We ran r²SCAN on a Ga atom (bonded to 4 O at 1.81 to 1.86 Å) (the 2nd highest in coupling of 3 such) in amorphous InGaZnO4 of low density (5.53 g/cm³) (defect-free, quenched sample 1) (remark: such values missed their lab check; a learned potential made the glass) and found that its ⁷¹Ga QCC (C_Q) is 12.6 MHz and its EFG asymmetry parameter η is 0.40.